First-principles data

## the aqueous cleavage of the Si-Ge bond of SiH2(GeH3)-GeH3 (a cluster model of SiGe) by water, 2 further explicit waters, in pure water, direct path with no adduct
r2SCAN-D4/SMD//B3LYP-D4 results
remark: this method missed its lab check; in ωB97M-V/SMD it lies below a neighboring minimum, so is no barrier from that side
Gibbs energy of the second transition state relative to the separated reactants (2 H transfers, 25 °C): 86.0 kJ/mol